Compound & Symmetry & Case & Method & Remark & Result \\
\hline
MoW2Se3Te3 & P3m1 & - & vdW-DF-cx & - & D(E) averaged from about 0.2 eV below to about 0.2 eV above E_F 0.369 states/eV per atom \\
WSiC2 & R3m & -0.8% [1-100] uniaxial strain & r2SCAN+rVV10 & - & D(E) averaged from about 0.2 eV below to about 0.2 eV above E_F 0.394 states/eV per atom; average electron speed at the Fermi level 3.480 10⁵ m/s \\
Hf2InN & R-3m & - & GGA-PBEsol & - & D(E) averaged from about 0.2 eV below to about 0.2 eV above E_F 0.364 states/eV per atom \\
Mn3Pd4In & I4/mmm & under 8 GPa & GGA-PBEsol & not the ground state & D(E) averaged from about 0.2 eV below to about 0.2 eV above E_F 0.467 states/eV per atom; spin polarization near the Fermi level -32.95 %; largest on-site spin moment 3.782 μB; magnetocrystalline anisotropy K per atom (K > 0 for an easy axis) -0.067 meV per atom; magneto-crystalline anisotropy energy (MAE) per volume (positive values favour an easy axis) -0.756 MJ/m³; local orbital moment on the most magnetic species 0.013 μB \\
La2NiFeSi4 & Amm2 & - & GGA-PBEsol & - & D(E) averaged from about 0.2 eV below to about 0.2 eV above E_F 0.574 states/eV per atom; spin polarization near the Fermi level 13.31 %; largest on-site spin moment 0.894 μB \\
VSe & P63/mmc & -2% biaxial strain in the (0001) plane & r²SCAN & not the ground state; doubtful: the average over energy may be far from the value at the Fermi level itself, and can even change the other way & D(E) averaged from about 0.2 eV below to about 0.2 eV above E_F 0.079 states/eV per atom \\
Hf4ZrRh & P4/mmm & - & r²SCAN & - & D(E) averaged from about 0.2 eV below to about 0.2 eV above E_F 0.927 states/eV per atom \\
Mg3NbAu4 & P4/mmm & +2% biaxial strain parallel to (001), zero out-of-plane strain & r²SCAN & - & D(E) averaged from about 0.2 eV below to about 0.2 eV above E_F 0.408 states/eV per atom; ΔE vs. the undeformed cell 9.670 meV per atom; mean in-plane stress σ_∥ (positive = tensile) 4.181 GPa \\
TiTaV2O6 & R3 & - & BEEF-vdW & - & D(E) averaged from about 0.2 eV below to about 0.2 eV above E_F 0.702 states/eV per atom; spin polarization near the Fermi level 10.31 %; largest on-site spin moment 2.218 μB \\
MgLaNi2Sb2 & P-3m1 & - & HSE & - & D(E) averaged from about 0.2 eV below to about 0.2 eV above E_F 0.343 states/eV per atom \\
Fe3B2 & P4/mbm & under 3 GPa & GGA-PBEsol & - & D(E) averaged from about 0.2 eV below to about 0.2 eV above E_F 0.827 states/eV per atom; spin polarization near the Fermi level -26.11 %; largest on-site spin moment 1.783 μB; magnetocrystalline anisotropy K per atom (K > 0 for an easy axis) -0.018 meV per atom; magneto-crystalline anisotropy energy (MAE) per volume (positive values favour an easy axis) -0.353 MJ/m³; local orbital moment on the most magnetic species 0.035 μB \\
GeSnC & Ima2 & under 9 GPa & WC & - & D(E) averaged from about 0.2 eV below to about 0.2 eV above E_F 0.347 states/eV per atom \\
CrGa2 & P6/mmm & - & OFR2 & - & D(E) averaged from about 0.2 eV below to about 0.2 eV above E_F 0.515 states/eV per atom; average electron speed at the Fermi level 4.640 10⁵ m/s; spin polarization near the Fermi level 24.54 %; largest on-site spin moment 3.153 μB \\
MnPtNiGa & F-43m & under 4 GPa & r²SCAN & - & D(E) averaged from about 0.2 eV below to about 0.2 eV above E_F 0.583 states/eV per atom; average electron speed at the Fermi level 5.163 10⁵ m/s; spin polarization near the Fermi level -41.35 %; largest on-site spin moment 3.826 μB \\
Ta2PdS6 & C2/m & - & r2SCAN+D3(BJ) & - & D(E) averaged from about 0.2 eV below to about 0.2 eV above E_F 0.090 states/eV per atom \\
InTeBr & C2/m & on the lattice of RhTeBr & TPSS & - & D(E) averaged from about 0.2 eV below to about 0.2 eV above E_F 0.129 states/eV per atom \\